When tetragonal InTi3 (P4/mmm) is calculated with DFT (LDA), the DOS within ~0.4 eV of EF is 1.522 states/eV per atom.
We ran r²SCAN+D3(BJ) on a neutral native Ba interstitial in hexagonal Zn4Mg6Ba (P-6m2) (33-atom cell) and found that its DOS within ~0.4 eV of EF is 0.374 states/eV per atom.
When a neutral Sr-site vacancy in hexagonal Ga2Pt3Sr (P6/mmm) (36-atom cell) is calculated with TM, the DOS within ~0.4 eV of EF is 0.312 states/eV per atom.
When a neutral Mo vacancy (15-fold site) in Mo4Cr3 (P6/mmm) (28-atom cell) is calculated with DFT-PBEsol, the DOS within ~0.4 eV of EF is 0.962 states/eV per atom.
We ran DFT-r2SCAN on a neutral Ir vacancy (next to 10 Ir and 2 W) in WIr7 (Fm-3m) (32-atom cell) and found that its DOS within ~0.4 eV of EF is 0.738 states/eV per atom.
We ran r²SCAN+SOC on tetragonal Al2AuNb (P4/mmm) and found that its DOS within ~0.4 eV of EF is 0.339 states/eV per atom.
When tetragonal CuAgSrSi2 (I-4m2) is calculated with OFR2, the DOS within ~0.4 eV of EF is 0.325 states/eV per atom.
When tetragonal Ga3AuNi4 (P4/mmm) is calculated with HSE03, the DOS within ~0.4 eV of EF is 0.379 states/eV per atom.
We ran DFT (LDA) on Si incorporated on the Ge sublattice in tetragonal AlCo2Ge (P4/mmm) (1 in 8) and found that its DOS within ~0.4 eV of EF is 0.538 states/eV per atom.
When tetragonal ZnV8 (I4/mmm) is calculated with DFT-r2SCAN, the DOS within ~0.4 eV of EF is 1.185 states/eV per atom.
When P incorporated on the S sublattice in cubic Cu3AsS4 (P-43m) (1 in 16) is calculated with DFT-PBEsol, the DOS within ~0.4 eV of EF is 0.405 states/eV per atom.
We ran HSE06+D3(BJ) on orthorhombic ReMoS3Te (Pmn2_1) and found that its DOS within ~0.4 eV of EF is 0.475 states/eV per atom.
When tetragonal Ta3HfC4 (I4/mmm) is calculated with DFT-PBEsol, the DOS within ~0.4 eV of EF is 0.287 states/eV per atom.
When neutral H at an interstitial site in cubic TcLiF6 (Fm-3m) (32-atom cell) is calculated with DFT-r2SCAN, the DOS within ~0.4 eV of EF is 0.977 states/eV per atom.
When tetragonal W3Nb (P4_2/mmc) is calculated with HSE12s, the DOS within ~0.4 eV of EF is 0.533 states/eV per atom.
When a neutral Ba-site vacancy in monoclinic Pt8Ba2As (Cm) (33-atom cell) is calculated with DFT-HSE06, the DOS within ~0.4 eV of EF is 0.399 states/eV per atom.
We ran DFT-r2SCAN on hexagonal FeNaH3 (P6_3/mmc) (remark: doubtful: the cell's symmetry or starting geometry may have kept it from a lower structure) and found that its DOS within ~0.4 eV of EF is 0.329 states/eV per atom, its spin polarization near the Fermi level is -61.57 % and its max. atomic spin moment ms is 1.960 μB.
We ran DFT-PBEsol on cubic Sn4Pd7NiHf4 (P-43m) and found that its DOS within ~0.4 eV of EF is 0.422 states/eV per atom and its highest Gamma-point phonon wavenumber of the calculated cell is 179.7 cm-1.
When hexagonal Fe3Zr2Ge (P6_3/mmc) is calculated with mBEEF, the DOS within ~0.4 eV of EF is 0.508 states/eV per atom, the spin polarization near the Fermi level is -10.06 % and the max. atomic spin moment ms is 2.211 μB.
When a neutral Sn-site vacancy in tetragonal Sn2Zr3Sc (P-4m2) (24-atom cell) is calculated with DFT-PBEsol, the DOS within ~0.4 eV of EF is 0.976 states/eV per atom.
We ran DFT-r2SCAN on tetragonal RhCuCo2Hf4 (P4/mmm) (remark: doubtful: the cells may be in different spin or electronic states, so their differences needn't come from the stated change) and found that its DOS within ~0.4 eV of EF is 0.654 states/eV per atom.
When orthorhombic In4CuIr (Fmmm) is calculated with DFT-r2SCAN, the DOS within ~0.4 eV of EF is 0.486 states/eV per atom.
We ran DFT-PBEsol on monoclinic NbAsTe (C2/m) and found that its DOS within ~0.4 eV of EF is 0.650 states/eV per atom.
When tetragonal GaZn4Ti5 (P4/mmm) is calculated with DFT-r2SCAN, the DOS within ~0.4 eV of EF is 0.886 states/eV per atom.